Compound, System, Method, Remark, "Core-level Cl 2p3/2 binding energy (from the vacuum level of the adsorbate-free surface, calibrated to one measured line) [eV]"
a-InGaZnO₄ (6.9 OH/nm²), "Cl atom (bonded to Si, and to In of the surface) of intact adsorbed Si2Cl6, adsorbed at a surface density of 0.86 × 10¹⁴ per cm²", HSE06 ΔSCF on r2SCAN+rVV10 geometries, "its lab check passed, but had no case like this; one small patch, and a learned potential made the glass; the surface is metastable, as it has a lower form; at best metastable, as a reacted form is lower; a bond of the surface opens", 204.71